Compound & Space group & System & Method & N(E) within ~0.4 eV of E$_F$ [states/eV per atom] \\
\hline
Au$_3$Ga$_3$SSe$_5$ & Cm, No. 8 & at the lattice parameters of In$_3$Ga$_3$SSe$_5$ & rVV10 & 0.347 \\